With harmonic transition-state theory on RPBE//rev-vdW-DF2, we obtain for acac* + CH₃OH* → Hacac* + CH₃O* on Ir(211) (Hacac: acetylacetone (enol), acac: acetylacetonate) a log10 k_fwd (s⁻¹ per site, unit coverages) at 200 °C of 6.3, a log10 k_fwd (s⁻¹ per site, unit coverages) at 300 °C of 7.3, a log10 k_fwd (s⁻¹ per site, unit coverages) at 400 °C of 8.0 and a log10 of the backward rate constant in site⁻¹ s⁻¹ at 300 °C and unit coverages of 8.2. Calculations on the reaction Ni(Me-amd)2(g) + H2(g) → Ni(s) + 2 HMe-amd(g) (HMe-amd: N,N'-dimethylacetamidine, Me-amd: N,N'-dimethylacetamidinate) with RPBE//rev-vdW-DF2 (remark: this method missed its lab check, putting depositions too far uphill) yield an electronic energy of reaction of -1.45 eV, a ΔG at 200 °C with each gas at 1 bar of -1.37 eV, a ΔG at 300 °C with each gas at 1 bar of -1.40 eV and a ΔG at 400 °C with each gas at 1 bar of -1.42 eV. Calculations on a gain peak (mostly the antisymmetric deformation of CH3 bonded to Si) in the infrared difference spectrum (after less before, reacting groups only, field normal to the surface, 20 cm-1 line width) of the step O-H* + SiMe2(NMe2)2 → O-SiMe2(NMe2)* + HNMe2 on OH-terminated α-cristobalite SiO₂(101) with 4.9 single Si-OH groups per nm² (1.6 nm² per periodic cell) with r2SCAN+rVV10 (remark: such values missed their lab check in r2SCAN+rVV10; the product may have lower forms) yield a harmonic frequency of 1449 cm⁻¹. With RPBE//rev-vdW-DF2, we obtain for SiCl3CH2CHCH2 adsorbed on Si-terminated PtSi(011) (axes b < a < c) (remark: the same calculation in rev-vdW-DF2 missed its lab check) an E_ads (negative if bound) of -0.74 eV and a ΔEf [CH₄(g)/SiH₄(g)/HCl(g)/H₂(g) reference] of 0.39 eV. With r2SCAN+rVV10, we obtain for one Kr atom in amorphous phase of Si₂N₂O (in the bottleneck ring (6 Si, 3 N, 3 O) of one supercell, centered 1.46 Å from the nearest atom of the undistorted network, nearest contact 2.24 Å (Kr–Si)) (remark: not checked against measurements; a learned potential made the glass; bonds of the glass change) a permeation activation energy EP (maximum along the most favorable pathway through the glass, measured from the free gas) of 7.53 eV and a ZPVE contribution to the permeation energy barrier of 0.03 eV. With r2SCAN + T-matrix and Boltzmann transport, we obtain for a Cu dopant on an Al site (Cu(Al)) in zinc blende aluminum arsenide (defects of charge -2, ignoring scattering from mobile carriers) (remark: this method missed its lab check on dopants that give free carriers; the defect's scattering is probably a little low) a defect concentration at which κ_latt(300 K) is 10% below its defect-free value of 3.9e+18 per cm³ and a defect concentration at which κ_latt(300 K) is 50% below its defect-free value of 5.9e+19 per cm³. Calculations on AlHF₂ on the (111) surface of rhodium with detailed balance with unit sticking on optB88-vdW//rev-vdW-DF2 (remark: the same calculation in rev-vdW-DF2 missed its lab check on binding energies; a bond is so stretched that an adsorbate may be little more than its pieces) yield a log10 k_des (s⁻¹) at 200 °C of -7.6, a log10 k_des (s⁻¹) at 300 °C of -3.5 and a log10 k_des (s⁻¹) at 400 °C of -0.7. With RPBE//r2SCAN+rVV10, we obtain for the removal of one surface atom as GaBr3(g) on rearranged bare (010)-oriented beta-Ga₂O₃ surface that has adsorbed 7.3 × 10¹⁴ HBr molecules/cm² (1.37 nm² slab cell) (remark: not checked against measurements; a rebuilt layer, which a real surface needn't reach; an upper bound) a removal energy at the easiest site found, with any ligands taken from the surface of -0.12 eV. With r2SCAN-D4//ωB97X-D3(BJ), we obtain for the gas-phase dissociative electron attachment e⁻ + ZrCl2(OMe) → ZrCl(OMe)⁻ + Cl (remark: not checked against measurements) an Eth (thermochemical, 0 K) of 4.61 eV. Calculations on an O vacancy near the interface of HfO₂/SiO₂ on Si(001) (interface 4 (bottom Si(001) face against a-SiO₂), d = 2.6 Å into the SiO₂, site bonded to 2 Si atoms) with HSE06 (remark: one site in one model; one charge is only metastable; includes a wider rearrangement of the stack; not converged with the cell's size; this method missed its lab check) yield a Fermi energy relative to the Si VBM at which charge states +2 and 0 are equally stable of -0.81 eV, an E_CBM(Si) − ε(+2/0) of 1.93 eV, an Et − Ev (+2/0), a-HfO₂ of 2.41 eV, an EC − Et (+2/0, a-HfO₂) of 3.14 eV, an Et − Ev (+2/0), a-SiO₂ of 3.01 eV and an EC − Et (+2/0, a-SiO₂) of 4.47 eV. Calculations on an O atom (bonded to 3 In and 1 Zn; 2.96 Å from the defect) at interstitial H (charge -1; as H on metal; nearest metals In at 1.9 Å, In at 2.0 Å, Zn at 3.1 Å, Zn at 3.3 Å and Zn at 3.5 Å) in a-In–Ga–Zn–O with cation ratio In:Ga:Zn = 2:1:2 with r²SCAN (remark: such values missed their lab check; a learned potential made the glass; usually not the lowest form at this charge; includes a lasting rearrangement of the glass; the sign means little, as η is near 1) yield a ¹⁷O QCC (C_Q) of 2.91 MHz and an electric-field-gradient (EFG) asymmetry η of 0.92. Calculations on H trapped at a vacancy in Os [P63/mmc] (H next to 3 Os) with r2SCAN+rVV10 on rescaled r2SCAN geometries yield a binding energy Eb between the vacancy and the H interstitial (zero-point vibrations omitted, positive if binding is favourable) of 0.97 eV and an energy released when the vacancy captures an interstitial H atom (positive if exothermic, with r²SCAN zero-point correction) of 0.96 eV. Calculations on the aqueous equilibrium [Ni(H2O)6]²⁺ + C2H3N ⇌ [Ni(C2H3N)(H2O)5]²⁺ + H2O (ligand, in any protonation state: acetonitrile) with PBE0-D3(BJ)/SMD//B3LYP-D4 with no outer waters (remark: the same calculation in ωB97M-V/SMD missed its lab check; the method's mean absolute error on like measurements is 8.8 log units) yield a decadic logarithm of the complexation constant at 25 °C of 0.8. With r2SCAN+rVV10, we obtain for a free-standing (011) slab of polar orthorhombic (Pca21) Hf₀.₅Zr₀.₅O₂ with 8 cation layers (polar axis: c, cation order: alternating Hf/Zr planes, substitution: 2 Cl for one O, substitutions per face: 1 per 37 Å² cell, face labels: by as-cut polarization) (remark: not checked against measurements; the film left that phase as it relaxed, and what it became depends on the search) an interlayer spacing between cation layers 1 and 2 (numbered from the positively polarized surface) of 1.509 Å, an interlayer spacing between cation layers 2 and 3 (numbered from the positively polarized surface) of 1.971 Å, an interlayer spacing between cation layers 3 and 4 (numbered from the positively polarized surface) of 1.704 Å, an interlayer spacing between cation layers 4 and 5 (numbered from the positively polarized surface) of 1.859 Å, an interlayer spacing between cation layers 5 and 6 (numbered from the positively polarized surface) of 1.737 Å and an interlayer spacing between cation layers 6 and 7 (numbered from the positively polarized surface) of 1.935 Å. With HSE06-D3(BJ)//r2SCAN+rVV10, we obtain for the reaction [C4H9O3P]H* + HfCl4 → [C4H9O3P]HfCl3* + HCl at a full inhibitor layer of butylphosphonic acid (bound by BuPO3H2 + H* → PC4H10O3* + H2; 5.1 per nm²) on H-terminated Si(100)-(2×1), one H per surface dimer atom (in-plane cell area 1.18 nm²) (remark: not checked against measurements; from a constrained structure, not a true saddle; the products lie above the transition state) an apparent barrier (transition state vs. separated reactants) of 1.46 eV. With r²SCAN, we obtain for a single germanium vacancy near the boundary between SiO₂ and (001) Si₀.₇₅Ge₀.₂₅ pseudomorphically strained to silicon (Si₀.₇₅Ge₀.₂₅ side of interface 1, d = 0.5 Å, NN = 1 Ge + 3 Si) (remark: one site in one model; one charge is only metastable; includes a wider rearrangement of the stack; the same calculation in HSE06 missed its lab check) a (0/-1) charge transition level above the VBM of Si₀.₇₅Ge₀.₂₅ of 1.24 eV.